Nb2Se9 (space group C2/c) by r2SCAN+D3(BJ) => volume 25.7 Å³ per atom
Cd2Sn2SiO8 (space group C2/m), at 10 GPa by r²SCAN => volume 11.7 Å³ per atom